Simulation summary

When a C atom (bonded to 2 C and N, and to Ru of the surface; C-C 1.42 to 1.44 Å, C-N 1.42 Å, C-surface Ru 2.35 Å) of intact adsorbed benzotriazole on bare Ru(0001) surface (surface coverage 0.99 nm⁻²) is calculated with RPBE ΔSCF on r2SCAN+rVV10 geometries (remark: not checked against measurements), the core-level C 1s binding-energy shift (relative to C bonded to N and 2 C in gaseous benzotriazole, 1.36, 1.39 and 1.41 Å from its heavy neighbours, after adding the adsorbate-free surface's work function) is -1.29 eV. We ran HSE06-D3(BJ) on r2SCAN+rVV10 geometries on one molecule of CO on a pristine free-standing double layer of hexagonal SiO2 (in its well within the opening) and found that its calculated electronic bandgap at the Gamma point (periodic sheet, 84 atoms) is 6.76 eV. When aqueous [MoO3Cl]⁻ (tetrahedral, singlet) is calculated with B3LYP-D4/C-PCM with no outer waters, the zero-point energy correction is 25.9 kJ mol⁻¹ and the CN(Mo) is 4. We ran r2SCAN+rVV10 on wurtzite-type Al0.67Sc0.33N with boron substituted on 16.7% of the cation sites ((0001) film, +2% epitaxial strain, one Al24Sc16B8N48 SQS supercell) and found that its effective coordination number of aluminum is 3.9, its mean bond length around Al is 1.906 angstrom, its effective coordination number of scandium is 4.2, its mean bond length around Sc is 2.115 angstrom, its effective coordination number of boron is 2.9 and its mean bond length around B is 1.506 angstrom. We ran r2SCAN on a Ga atom (bonded to 4 O; 3.82 Å from the defect) at an O vacancy (charge 0; the missing O was bonded to 1 In and 2 Ga; nearest metals Ga at 1.6 Å, In at 1.7 Å, Ga at 2.5 Å, Zn at 3.0 Å and Ga at 3.5 Å) in amorphous InGaZnO4 with a low mass density of 5.53 g cm⁻³ (remark: not checked against measurements; a learned potential made the glass; with the core hole its sign may differ) and found that its ΔEB(Ga 1s, initial state) with respect to the pristine-film Ga average is 0.21 eV and its initial-state ΔBE(Ga 1s) vs. the same atom without the defect is -0.05 eV. We ran HSE06 on a pair made of Al replacing Hf and an interstitial H atom in m-hafnium(IV) oxide (charge -1, spin 1/2, about C1 symmetry, nucleus: Hf with 7 O at 2.05 to 2.24 Å, 3.43 Å from the atom with the most spin) (remark: hardly checked against measurements for such a metal; this charge is never the stable one; the orbital term is left out, and may be large; the isotropic part lacks core polarization) and found that its smallest-magnitude principal value of the ¹⁷⁷Hf hyperfine tensor is 18.2 MHz, its ¹⁷⁷Hf A-tensor eigenvalue of intermediate magnitude is 21.0 MHz and its ¹⁷⁷Hf A-tensor eigenvalue of largest magnitude is 21.4 MHz. We ran LDA + Kubo-Greenwood on PBEsol geometries on randomly located oxygen interstitial defects (O_i) in aluminium (Fm-3m) (concentration of 2.9 per 100 host sites, no thermal vibrations, isotropic average) (remark: not checked against measurements) and found that its residual electrical resistivity is 8.3 uOhm cm and its ρ_res/c (c = defect concentration) is 2.9 μΩ cm per % of sites. When a vacancy on the Al sublattice in platinum dialuminide (Fm-3m) is calculated with RPBE (remark: the same calculation in r2SCAN missed its lab check on diffusion in compounds), the E_f,eff (300 °C, stoichiometric composition) is 1.79 eV.